formula, symmetry, system, theory, remark, result
barium zinc oxide BaZn7O8, P3m1, -, LAK, doubtful, mh* (harmonic average over directions) 3.960 m₀
CaTeO4, I41/a, -, DFT-r2SCAN, doubtful, mh* (harmonic average over directions) 2.119 m₀
BaHfSb2O8, C2/m, -, DFT-HSE06, doubtful, mh* (harmonic average over directions) 3.754 m₀
calcium magnesium lead phosphide CaMgPb2P4, I-4, -, DFT (LDA), -, mh* (harmonic average over directions) 0.233 m₀
Cd2Be2SSe3, P3m1, -, TASK, -, mh* (harmonic average over directions) 0.512 m₀
lead cadmium sulfide Pb3Cd2S5, I4/mmm, (100)-plane biaxial strain: -0.75%, DFT-r2SCAN, -, mh* (harmonic average over directions) 0.261 m₀; energy difference ΔE with respect to the unstrained lattice 0.949 meV atom⁻¹; mean in-plane stress σ∥ (positive = tensile) -0.852 GPa
beta-quartz SiO2, -, uniaxial strain ε = +1.6% along [0001], optB88-vdW, doubtful, mh* (harmonic average over directions) 2.224 m₀
In2AlP2As, P3m1, +0.8% biaxial strain in the (0001) plane, DFT-PBEsol, -, mh* (harmonic average over directions) 0.142 m₀; energy difference ΔE with respect to the unstrained lattice 1.349 meV atom⁻¹; mean in-plane stress σ∥ (positive = tensile) 1.106 GPa
ZrTiGe2O8, I-4, -, mBJ, doubtful, mh* (harmonic average over directions) 1.528 m₀
Hf2SnSSe5, P3m1, "+2% biaxial strain in (0001), no Poisson relaxation", DFT (LDA), -, mh* (harmonic average over directions) 0.266 m₀
ordered Hf0.25Zr0.75O2, C222, using the HfTi3O8 cell parameters, DFT-PBEsol, -, mh* (harmonic average over directions) 0.971 m₀
SiSSe, P21/c, uniaxial strain ε = -1% along [001], DFT (LDA), doubtful, mh* (harmonic average over directions) 1.799 m₀
sodium chloride NaCl, R3m, (11-20)-plane biaxial strain: -1.5%, DFT-PBEsol, -, mh* (harmonic average over directions) 2.062 m₀; energy difference ΔE with respect to the unstrained lattice 0.586 meV atom⁻¹; mean in-plane stress σ∥ (positive = tensile) -0.129 GPa
barium lanthanum niobium oxide BaLa2Nb2O9, I4/mmm, uniaxial strain ε = -0.5% along [100], DFT-r2SCAN, -, mh* (harmonic average over directions) 1.704 m₀; energy difference ΔE with respect to the unstrained lattice 0.321 meV atom⁻¹; uniaxial stress (tension positive) -1.331 GPa
PbCO3, Pmmn, -, DFT-HSE06, doubtful, mh* (harmonic average over directions) 2.643 m₀
C6H7N3O3, P21/c, (001)-plane biaxial strain: +0.8%, rVV10, doubtful, mh* (harmonic average over directions) 5.034 m₀